Simulation summary

Calculations on the P21/c monoclinic phase of ZrO2 with Si dopants occupying 6.25% of cation sites (lattice-matched to the polar phase's (001) plane under +2% biaxial strain, own minimum-energy orientation, cation disorder from a single Zr30Si2O64 SQS) with r2SCAN+rVV10 yield an average dynamical charge of Si, Born (transverse) of 4.07 e, an average dynamical charge of Zr, Born (transverse) of 5.26 e and an average dynamical charge of O, Born (transverse) of -2.59 e.